MS2 run on InGa₅P₆ (#3), In_{Ga}× defect (site 2 of 3), 24 atoms per supercell finished: calculated largest gap near EF = 1.825 eV, calculated HOMO-LUMO gap = 1.825 eV